| Compound | Symmetry | Theory | Result |
|---|---|---|---|
| K2NaNpO4 | P2/m | r2SCAN+U | K 3p orbital occupancy per atom 5.9; DOS-weighted average of E − E_VBM over occupied K 3p states -13.79 eV; Np 6d orbital occupancy per atom 1.6; DOS-weighted average of E − E_VBM over occupied Np 6d states -3.71 eV; Np 5f orbital occupancy per atom 3.7; DOS-weighted average of E − E_VBM over occupied Np 5f states -1.64 eV |
| Ba8In2Ge | No. 12 | r²SCAN | Ge 4s orbital occupancy per atom 1.8; E_F-referenced center of mass of the occupied Ge 4s partial DOS -7.50 eV; Ge 4p orbital occupancy per atom 4.2; E_F-referenced center of mass of the occupied Ge 4p partial DOS -1.32 eV |
| SrNi2GeAs | No. 107 | r²SCAN | As 4s orbital occupancy per atom 1.7; E_F-referenced center of mass of the occupied As 4s partial DOS -11.71 eV; As 4p orbital occupancy per atom 4.0; E_F-referenced center of mass of the occupied As 4p partial DOS -3.90 eV |
| KCu2IBr2 | No. 11 | r2SCAN+rVV10 | Br 4p orbital occupancy per atom 5.6; DOS-weighted average of E − E_VBM over occupied Br 4p states -2.95 eV |
| Ca3LaRh2 | No. 12 | r²SCAN | La 5d orbital occupancy per atom 2.3; E_F-referenced center of mass of the occupied La 5d partial DOS -2.07 eV; La 4f orbital occupancy per atom 0.2; E_F-referenced center of mass of the occupied La 4f partial DOS -1.71 eV; Rh 4d orbital occupancy per atom 8.7; E_F-referenced center of mass of the occupied Rh 4d partial DOS -1.99 eV |
| CaFeSbO5 | No. 15 | r2SCAN+U | O 2p orbital occupancy per atom 5.2; DOS-weighted average of E − E_VBM over occupied O 2p states -2.36 eV |
| La3Pd2CuAl3 | P-62m | r²SCAN | Cu 3d orbital occupancy per atom 9.7; E_F-referenced center of mass of the occupied Cu 3d partial DOS -3.40 eV; Al 3p orbital occupancy per atom 2.2; E_F-referenced center of mass of the occupied Al 3p partial DOS -2.27 eV |
| Ba2ScTaSe6 | No. 225 | r2SCAN+rVV10 | Ba 5p orbital occupancy per atom 6.0; DOS-weighted average of E − E_VBM over occupied Ba 5p states -13.50 eV; Sc 3d orbital occupancy per atom 1.8; Ta 5d orbital occupancy per atom 3.7; Se 4p orbital occupancy per atom 4.9; DOS-weighted average of E − E_VBM over occupied Se 4p states -2.65 eV |